Formula  Symmetry  System  Method  Remark  Result
La$_3$Zn$_2$  I4/mmm  -  PET-MAD-S 1.6 (machine-learned potential)  -  K$_0$ 34 GPa
SrGaAlSe4  P4/nbm  (100) surface, 15.3 Å film  HSE06  -  computed E$_{gap}$ 3.0 eV
Ba$_2$PdCuP$_2$(11$\bar{2}$0) slab  P$\bar{6}$m2  slab thickness = 8.3 Å  PBEsol  -  electronic DOS in a window of about ±0.2 eV centered on the Fermi energy 0.584 states/eV per atom
Ti$_4$Mo$_3$Al$_9$  P4/mmm  neutral Ti vacancy (site 2 of 3), 32-atom supercell, elemental reference states  MS-PBEl  doubtful: it includes the strain energy of another functional's geometry  E$_f$ 1.8 eV
CaCo$_2$As$_2$  P4/nmm  -  LDA  -  net magnetization 0.1 μB/atom
Nb2C  P-3m1  O substituting for C, 1 in 9  PBEsol  -  electronic DOS in a window of about ±0.4 eV centered on the Fermi energy 0.468 states/eV per atom
Na$_2$SrO$_2$(11$\bar{2}$0) slab  P$\bar{3}$m1  slab thickness = 5.6 Å  LDA  -  computed E$_{gap}$ 1.5 eV
RbO$_2$(0 1 0) slab  C2/c  slab thickness = 6.8 Å  TASK  -  electron work function 3.3 eV